Calculated properties

When an O atom (bonded to 1 In, 1 Ga and 1 Zn; 3.98 Å from the defect) at interstitial H (charge +1; as a hydroxyl; nearest metals Zn at 2.4 Å, In at 2.5 Å, Zn at 2.6 Å, Ga at 3.3 Å and Ga at 3.7 Å) in amorphous InGaZnO4 of low density (4.75 g/cm³) is calculated with r2SCAN (remark: not checked against measurements; a learned potential made the glass; without the cell's charged background, about 0.2 eV higher per unit of positive charge; with the core hole its sign may differ), the initial-state O 1s binding-energy shift (relative to its element's mean in the defect-free film) is 0.02 eV and the initial-state O 1s binding-energy shift (relative to the same atom without the defect) is 0.12 eV. We ran r2SCAN on an O atom (bonded to 1 In, 1 Ga and 1 Zn; 2.83 Å from the defect) at an O vacancy (charge 0; the missing O was bonded to 2 In, 1 Ga and 1 Zn; nearest metals In at 1.8 Å, In at 1.9 Å, Ga at 2.2 Å, Zn at 2.5 Å and Ga at 3.6 Å) in amorphous InGaZnO_x (In/Ga/Zn molar ratio 1/3/2) (remark: not checked against measurements; a learned potential made the glass; with the core hole its sign may differ) and found that its initial-state O 1s binding-energy shift (relative to its element's mean in the defect-free film) is -0.26 eV and its initial-state O 1s binding-energy shift (relative to the same atom without the defect) is -0.04 eV. We ran r2SCAN on an O atom (bonded to 3 In and 1 Zn; 2.78 Å from the defect) at an O vacancy holding one H (charge +1; as H on metal; the missing O was bonded to 3 In and 1 Zn; nearest metals In at 2.0 Å, In at 2.4 Å, In at 2.5 Å, Zn at 2.9 Å and In at 3.4 Å) in amorphous InGaZnO_x (In/Ga/Zn molar ratio 5/1/3) (remark: not checked against measurements; a learned potential made the glass; the structure isn't a minimum in HSE06; without the cell's charged background, about 0.2 eV higher per unit of positive charge; with the core hole its sign may differ) and found that its initial-state O 1s binding-energy shift (relative to its element's mean in the defect-free film) is -0.03 eV and its initial-state O 1s binding-energy shift (relative to the same atom without the defect) is 0.08 eV. When an O atom (neighbours Zn at 1.97 Å (which has 3 O), In at 2.10 Å (5 O), In at 2.21 Å (6 O), Zn at 2.23 Å (4 O); 2.64 Å from the defect) at an O vacancy holding one H (charge +1; as H on metal; the missing O was bonded to 4 Zn; nearest metals Zn at 1.7 Å, Zn at 2.0 Å, Zn at 2.4 Å, Zn at 2.6 Å and Zn at 3.4 Å) in amorphous In-Zn-O with In:Zn = 1:3 is calculated with r2SCAN (remark: not checked against measurements; a learned potential made the glass; includes a lasting rearrangement of the glass; without the cell's charged background, about 0.2 eV higher per unit of positive charge; with the core hole its sign may differ), the initial-state O 1s binding-energy shift (relative to its element's mean in the defect-free film) is 0.27 eV and the initial-state O 1s binding-energy shift (relative to the same atom without the defect) is 0.57 eV. We ran r2SCAN on an O atom (bonded to 2 In and 2 Ga; 2.74 Å from the defect) at an O vacancy holding two H (charge 0; as two H on metals; the missing O was bonded to 3 In; nearest metals In at 2.1 Å, In at 2.1 Å, In at 2.1 Å, Ga at 3.2 Å and Zn at 3.7 Å) in amorphous InGaZnO_x (In/Ga/Zn molar ratio 1/2/1) (remark: not checked against measurements; a learned potential made the glass; with the core hole its sign may differ) and found that its initial-state O 1s binding-energy shift (relative to its element's mean in the defect-free film) is 0.04 eV and its initial-state O 1s binding-energy shift (relative to the same atom without the defect) is 0.13 eV. When an O atom (bonded to 1 In and 2 Ga; 2.69 Å from the defect) at interstitial H (charge -1; as a hydroxyl; nearest metals Ga at 2.4 Å, In at 2.5 Å, Ga at 2.6 Å, In at 2.6 Å and In at 2.7 Å) in amorphous In-Ga-O with In:Ga = 2:1 is calculated with r2SCAN (remark: not checked against measurements; a learned potential made the glass; metals trap two of the electrons, and in HSE06 such forms are almost never as stable as charge +1; without the cell's charged background, about 0.2 eV higher per unit of positive charge; with the core hole its sign may differ), the initial-state O 1s binding-energy shift (relative to its element's mean in the defect-free film) is -0.43 eV and the initial-state O 1s binding-energy shift (relative to the same atom without the defect) is -0.27 eV. When an O atom (bonded to 1 Ga and 3 Zn; 3.72 Å from the defect) at interstitial H (charge -1; as H on metal; nearest metals Zn at 1.6 Å, Zn at 1.7 Å, Zn at 2.9 Å, Ga at 3.0 Å and Zn at 3.2 Å) in amorphous Ga-Zn-O with Ga:Zn = 1:2 is calculated with r2SCAN (remark: not checked against measurements; a learned potential made the glass; usually not the lowest form at this charge; without the cell's charged background, about 0.2 eV higher per unit of positive charge; with the core hole its sign may differ), the initial-state O 1s binding-energy shift (relative to its element's mean in the defect-free film) is -0.16 eV and the initial-state O 1s binding-energy shift (relative to the same atom without the defect) is 0.16 eV. When an O atom (bonded to 1 Ga and 2 Zn; 2.86 Å from the defect) at an O vacancy holding one H (charge +1; as H on metal; the missing O was bonded to 1 Ga and 2 Zn; nearest metals Ga at 1.9 Å, Zn at 2.0 Å, Zn at 2.6 Å, Zn at 2.8 Å and Zn at 2.9 Å) in amorphous Ga-Zn-O with Ga:Zn = 1:5 is calculated with r2SCAN (remark: not checked against measurements; a learned potential made the glass; includes a lasting rearrangement of the glass; without the cell's charged background, about 0.2 eV higher per unit of positive charge; with the core hole its sign may differ), the initial-state O 1s binding-energy shift (relative to its element's mean in the defect-free film) is -0.24 eV and the initial-state O 1s binding-energy shift (relative to the same atom without the defect) is 0.14 eV. When an O atom (bonded to 2 In and 1 Ga; 3.35 Å from the defect) at interstitial H (charge -1; as a hydroxyl; nearest metals Ga at 2.4 Å, Ga at 2.4 Å, Ga at 2.6 Å, In at 2.9 Å and In at 3.1 Å) in amorphous In-Ga oxide (In:Ga = 1:1) is calculated with r2SCAN (remark: not checked against measurements; a learned potential made the glass; it may ionize in a larger cell; metals trap two of the electrons, and in HSE06 such forms are almost never as stable as charge +1; includes a lasting rearrangement of the glass; without the cell's charged background, about 0.2 eV higher per unit of positive charge; with the core hole its sign may differ), the initial-state O 1s binding-energy shift (relative to its element's mean in the defect-free film) is -0.07 eV and the initial-state O 1s binding-energy shift (relative to the same atom without the defect) is 0.15 eV. We ran r2SCAN on an O atom (of a hydroxyl; neighbours Zn at 2.03 Å (which has 4 O), Zn at 2.05 Å (5 O), In at 2.26 Å (5 O); H at 0.979 Å; 0.98 Å from the defect) at interstitial H (charge +1; as a hydroxyl; nearest metals Zn at 2.3 Å, Zn at 2.4 Å, Zn at 2.4 Å, In at 2.5 Å and Ga at 3.0 Å) in amorphous In-Ga-Zn oxide (In:Ga:Zn = 4:2:3) (remark: not checked against measurements; a learned potential made the glass; without the cell's charged background, about 0.2 eV higher per unit of positive charge; with the core hole its sign may differ) and found that its initial-state O 1s binding-energy shift (relative to its element's mean in the defect-free film) is 0.97 eV and its initial-state O 1s binding-energy shift (relative to the same atom without the defect) is 1.50 eV. We ran r2SCAN on an O atom (neighbours Ga at 1.87 Å (which has 4 O), Zn at 1.92 Å (4 O), Zn at 2.05 Å (4 O), In at 2.27 Å (6 O); 3.22 Å from the defect) at interstitial H (charge -1; as H on metal; nearest metals Ga at 1.5 Å, In at 2.3 Å, Zn at 2.5 Å, Zn at 2.5 Å and Zn at 3.1 Å) in amorphous InGaZnO_x (In/Ga/Zn molar ratio 1/1/4) (remark: not checked against measurements; a learned potential made the glass; usually not the lowest form at this charge; includes a lasting rearrangement of the glass; without the cell's charged background, about 0.2 eV higher per unit of positive charge; with the core hole its sign may differ) and found that its initial-state O 1s binding-energy shift (relative to its element's mean in the defect-free film) is 0.34 eV and its initial-state O 1s binding-energy shift (relative to the same atom without the defect) is 0.36 eV. When an O atom (neighbours Ga at 1.80 Å (which has 4 O), Ga at 1.84 Å (4 O), Zn at 2.07 Å (4 O)) in amorphous In-Ga-Zn oxide (In:Ga:Zn = 1:1:2) (defect-free, quenched sample 2) is calculated with r2SCAN (remark: not checked against measurements; a learned potential made the glass), the initial-state O 1s binding-energy shift (relative to its element's mean in the defect-free film) is 0.20 eV. We ran r2SCAN on an O atom (bonded to 3 In and 1 Ga; 2.54 Å from the defect) at interstitial H (charge -1; as H on metal; nearest metals Ga at 1.6 Å, In at 2.1 Å, Ga at 2.9 Å, Ga at 3.3 Å and Ga at 3.7 Å) in amorphous InGaZnO_x (In/Ga/Zn molar ratio 2/1/1) (remark: not checked against measurements; a learned potential made the glass; usually not the lowest form at this charge; includes a lasting rearrangement of the glass; without the cell's charged background, about 0.2 eV higher per unit of positive charge; with the core hole its sign may differ) and found that its initial-state O 1s binding-energy shift (relative to its element's mean in the defect-free film) is -0.27 eV and its initial-state O 1s binding-energy shift (relative to the same atom without the defect) is -0.08 eV. When an O atom (bonded to 3 Ga; 2.47 Å from the defect) at an O vacancy (charge 0; the missing O was bonded to 3 Ga; nearest metals Ga at 1.6 Å, Ga at 1.6 Å, Ga at 3.0 Å, Ga at 3.1 Å and Ga at 3.8 Å) in amorphous Ga2O3 (a-Ga2O3) is calculated with r2SCAN (remark: not checked against measurements; a learned potential made the glass; with the core hole its sign may differ), the initial-state O 1s binding-energy shift (relative to its element's mean in the defect-free film) is 0.04 eV and the initial-state O 1s binding-energy shift (relative to the same atom without the defect) is 0.01 eV. When an O atom (bonded to 3 In and 1 Zn; 2.86 Å from the defect) at interstitial H (charge -1; as H on metal; nearest metals In at 1.9 Å, In at 2.1 Å, In at 2.9 Å, In at 3.0 Å and Zn at 3.4 Å) in amorphous In-Ga-Zn oxide (In:Ga:Zn = 4:1:1) is calculated with r2SCAN (remark: not checked against measurements; a learned potential made the glass; usually not the lowest form at this charge; without the cell's charged background, about 0.2 eV higher per unit of positive charge; with the core hole its sign may differ), the initial-state O 1s binding-energy shift (relative to its element's mean in the defect-free film) is 0.25 eV and the initial-state O 1s binding-energy shift (relative to the same atom without the defect) is -0.32 eV. When an O atom (bonded to 3 Ga; 2.90 Å from the defect) at interstitial H (charge -1; as H on metal; nearest metals Ga at 1.6 Å, Ga at 1.9 Å, Ga at 2.6 Å, Zn at 2.7 Å and Zn at 3.2 Å) in amorphous Ga-Zn-O with Ga:Zn = 2:1 is calculated with r2SCAN (remark: not checked against measurements; a learned potential made the glass; usually not the lowest form at this charge; without the cell's charged background, about 0.2 eV higher per unit of positive charge; with the core hole its sign may differ), the initial-state O 1s binding-energy shift (relative to its element's mean in the defect-free film) is -0.05 eV and the initial-state O 1s binding-energy shift (relative to the same atom without the defect) is 0.02 eV. When an O atom (bonded to 2 In and 2 Zn; 2.63 Å from the defect) at an O vacancy (charge 0; the missing O was bonded to 2 In, 1 Ga and 1 Zn; nearest metals Ga at 1.5 Å, In at 1.9 Å, Zn at 2.0 Å, In at 2.6 Å and Ga at 3.0 Å) in amorphous InGaZnO_x (In/Ga/Zn molar ratio 3/1/2) is calculated with r2SCAN (remark: not checked against measurements; a learned potential made the glass; with the core hole its sign may differ), the initial-state O 1s binding-energy shift (relative to its element's mean in the defect-free film) is 0.37 eV and the initial-state O 1s binding-energy shift (relative to the same atom without the defect) is 0.26 eV. When an O atom (bonded to 1 In and 3 Zn; 2.47 Å from the defect) at interstitial H (charge +1; as a hydroxyl; nearest metals Zn at 2.4 Å, Zn at 2.4 Å, Zn at 2.6 Å, Zn at 2.7 Å and Zn at 2.7 Å) in amorphous In-Zn-O with In:Zn = 1:5 is calculated with r2SCAN (remark: not checked against measurements; a learned potential made the glass; without the cell's charged background, about 0.2 eV higher per unit of positive charge; with the core hole its sign may differ), the initial-state O 1s binding-energy shift (relative to its element's mean in the defect-free film) is -0.07 eV and the initial-state O 1s binding-energy shift (relative to the same atom without the defect) is 0.17 eV. We ran r2SCAN on an O atom (bonded to 2 In and 1 Ga; 3.41 Å from the defect) at interstitial H (charge -1; as a hydroxyl; nearest metals Ga at 2.4 Å, Zn at 2.4 Å, Ga at 2.6 Å, In at 2.8 Å and Zn at 2.9 Å) in amorphous InGaZnO_x (In/Ga/Zn molar ratio 2/2/1) (remark: not checked against measurements; a learned potential made the glass; it may ionize in a larger cell; metals trap two of the electrons, and in HSE06 such forms are almost never as stable as charge +1; without the cell's charged background, about 0.2 eV higher per unit of positive charge; with the core hole its sign may differ) and found that its initial-state O 1s binding-energy shift (relative to its element's mean in the defect-free film) is -0.25 eV and its initial-state O 1s binding-energy shift (relative to the same atom without the defect) is -0.54 eV. When an O atom (bonded to 3 In and 1 Ga; 3.74 Å from the defect) at an O vacancy (charge +2; the missing O was bonded to 2 In and 1 Zn; nearest metals In at 2.3 Å, In at 2.4 Å, Zn at 2.8 Å, In at 2.8 Å and In at 3.1 Å) in amorphous InGaZnO_x (In/Ga/Zn molar ratio 2/1/2) is calculated with r2SCAN (remark: not checked against measurements; a learned potential made the glass; without the cell's charged background, about 0.2 eV higher per unit of positive charge; with the core hole its sign may differ), the initial-state O 1s binding-energy shift (relative to its element's mean in the defect-free film) is 0.29 eV and the initial-state O 1s binding-energy shift (relative to the same atom without the defect) is 0.02 eV. We ran r2SCAN on an O atom (bonded to 2 Ga; 3.14 Å from the defect) at an O vacancy (charge 0; the missing O was bonded to 3 Ga; nearest metals Ga at 1.5 Å, Ga at 1.6 Å, Ga at 2.2 Å, Ga at 3.4 Å and Ga at 3.7 Å) in amorphous Ga-Zn oxide (Ga:Zn = 5:1) (remark: not checked against measurements; a learned potential made the glass; with the core hole its sign may differ) and found that its initial-state O 1s binding-energy shift (relative to its element's mean in the defect-free film) is -0.83 eV and its initial-state O 1s binding-energy shift (relative to the same atom without the defect) is 0.08 eV. We ran r2SCAN on an O atom (bonded to 3 In and 1 Zn; 3.51 Å from the defect) at interstitial H (charge +1; as a hydroxyl; nearest metals In at 2.6 Å, In at 2.6 Å, In at 2.7 Å, In at 2.8 Å and In at 2.8 Å) in amorphous In-Zn-O with In:Zn = 1:1 (remark: not checked against measurements; a learned potential made the glass; includes a lasting rearrangement of the glass; without the cell's charged background, about 0.2 eV higher per unit of positive charge; with the core hole its sign may differ) and found that its initial-state O 1s binding-energy shift (relative to its element's mean in the defect-free film) is 0.06 eV and its initial-state O 1s binding-energy shift (relative to the same atom without the defect) is 0.12 eV. We ran r2SCAN on an O atom (bonded to 2 Ga and 1 Zn; 2.98 Å from the defect) at an O vacancy (charge 0; the missing O was bonded to 1 Ga and 2 Zn; nearest metals Ga at 1.4 Å, Zn at 1.6 Å, Zn at 2.2 Å, Ga at 3.1 Å and Ga at 3.5 Å) in amorphous Ga-Zn-O with Ga:Zn = 1:1 (remark: not checked against measurements; a learned potential made the glass; with the core hole its sign may differ) and found that its initial-state O 1s binding-energy shift (relative to its element's mean in the defect-free film) is -0.30 eV and its initial-state O 1s binding-energy shift (relative to the same atom without the defect) is -0.29 eV. We ran r2SCAN on an O atom (bonded to 2 In and 2 Zn; to 2 In and 1 Zn without the defect; 3.69 Å from the defect) at an O vacancy (charge 0; the missing O was bonded to 4 In; nearest metals In at 1.7 Å, In at 1.8 Å, In at 2.5 Å, Zn at 2.9 Å and In at 2.9 Å) in amorphous In-Zn oxide (In:Zn = 1:2) (remark: not checked against measurements; a learned potential made the glass; includes a lasting rearrangement of the glass; with the core hole its sign may differ) and found that its initial-state O 1s binding-energy shift (relative to its element's mean in the defect-free film) is -0.54 eV and its initial-state O 1s binding-energy shift (relative to the same atom without the defect) is 0.08 eV.